With PBEsol, we obtain for PdAgSn4 in #123 a softest optical mode frequency at q = 0 (negative if unstable) of 42.76 cm⁻¹.

With Stillinger-Weber (force field), we obtain for Cd5HgTe6 in C2 a softest optical mode frequency at q = 0 (negative if unstable) of 56.28 cm⁻¹.

With MACE-MPA-0 (machine-learned potential), we obtain for Sc3NiCu2 in #65 a softest optical mode frequency at q = 0 (negative if unstable) of 51.75 cm⁻¹.

With PET-OMat-S (machine-learned potential), we obtain for La2YIn3Te6 in #12 a softest optical mode frequency at q = 0 (negative if unstable) of 40.87 cm⁻¹.

Calculations on La2Pt3PdSn2 in P3m1 with PBEsol yield a softest optical mode frequency at q = 0 (negative if unstable) of 54.31 cm⁻¹.

With PBEsol, we obtain for V2Ni3 in #63 a softest optical mode frequency at q = 0 (negative if unstable) of 145.8 cm⁻¹.

With PET-MAD-S 1.6 (machine-learned potential), we obtain for AuInBi in #166 a softest optical mode frequency at q = 0 (negative if unstable) of 30.73 cm⁻¹.

Calculations on Na2Li2PbSb2 in #166 with PBEsol yield a softest optical mode frequency at q = 0 (negative if unstable) of 44.89 cm⁻¹.

With PBEsol, we obtain for FrHPo in Amm2 a softest optical mode frequency at q = 0 (negative if unstable) of 34.58 cm⁻¹.

Calculations on ordered In0.6Ga0.2Al0.2Sb in #44 with PBEsol yield a softest optical mode frequency at q = 0 (negative if unstable) of 33.78 cm⁻¹.

With PBEsol, we obtain for FeCoNi3 in #160 a softest optical mode frequency at q = 0 (negative if unstable) of 92.15 cm⁻¹.

Calculations on LaYCu2 in #225 with PBEsol yield a softest optical mode frequency at q = 0 (negative if unstable) of 67.08 cm⁻¹.

With rVV10, we obtain for Sb2S2Te in #160 a softest optical mode frequency at q = 0 (negative if unstable) of 36.22 cm⁻¹.

With PET-OMat-S+D3(BJ) (machine-learned potential), we obtain for Ga6Te3SeS2 in Cm a softest optical mode frequency at q = 0 (negative if unstable) of 41.23 cm⁻¹.

With PBEsol, we obtain for Sc5Si2Te2 in #64 a softest optical mode frequency at q = 0 (negative if unstable) of 61.43 cm⁻¹.

Calculations on Pb2CdSTe2 in #164 with PBEsol yield a softest optical mode frequency at q = 0 (negative if unstable) of 48.63 cm⁻¹.

With PET-MAD-S 1.6 (machine-learned potential), we obtain for Ba2LaAu in #99 a softest optical mode frequency at q = 0 (negative if unstable) of 33.46 cm⁻¹.

With PBEsol, we obtain for WMoPd4 in P4/mmm a softest optical mode frequency at q = 0 (negative if unstable) of 68.29 cm⁻¹.

Calculations on Pt2ZnGa2 in #127 with PBEsol yield a softest optical mode frequency at q = 0 (negative if unstable) of 60.05 cm⁻¹.

With PBEsol, we obtain for V4In2CN in #164 a softest optical mode frequency at q = 0 (negative if unstable) of 68.96 cm⁻¹.

With PET-MAD-S 1.6 (machine-learned potential), we obtain for Nb2Pt3 in #71 a softest optical mode frequency at q = 0 (negative if unstable) of 78.70 cm⁻¹.

With PBEsol, we obtain for MgHg2Zn2Se5 in I-4m2 a softest optical mode frequency at q = 0 (negative if unstable) of 21.94 cm⁻¹.

Calculations on ordered Mg0.75Zn0.25Ga in #71 with MACE-MPA-0 (machine-learned potential) yield a softest optical mode frequency at q = 0 (negative if unstable) of 29.48 cm⁻¹.

With PET-OMat-S (machine-learned potential), we obtain for Au6In3Sb2 in #14 a softest optical mode frequency at q = 0 (negative if unstable) of 14.42 cm⁻¹.

With PET-OMat-S+D3(BJ) (machine-learned potential), we obtain for Bi2STeI2 in #6 a softest optical mode frequency at q = 0 (negative if unstable) of 37.02 cm⁻¹.

With PET-MAD-S 1.6 (machine-learned potential), we obtain for W2Rh3Zn in #123 a softest optical mode frequency at q = 0 (negative if unstable) of 76.52 cm⁻¹.

Calculations on VRuRhZn in #216 with MACE-MPA-0 (machine-learned potential) yield a softest optical mode frequency at q = 0 (negative if unstable) of 160.1 cm⁻¹.

Calculations on Ba2SrSn2Sb4 in C2/m with PBEsol yield a softest optical mode frequency at q = 0 (negative if unstable) of 36.96 cm⁻¹.

Calculations on La4PdNi in #124 with PBEsol yield a softest optical mode frequency at q = 0 (negative if unstable) of 21.17 cm⁻¹.

Calculations on Al8Si in I4/mmm with PET-OMat-S (machine-learned potential) yield a softest optical mode frequency at q = 0 (negative if unstable) of 121.2 cm⁻¹.

Calculations on AgCrTe2 in R-3m with PBEsol yield a softest optical mode frequency at q = 0 (negative if unstable) of 43.67 cm⁻¹.

With PBEsol, we obtain for Hf2NbVN4 in #8 a softest optical mode frequency at q = 0 (negative if unstable) of 126.9 cm⁻¹.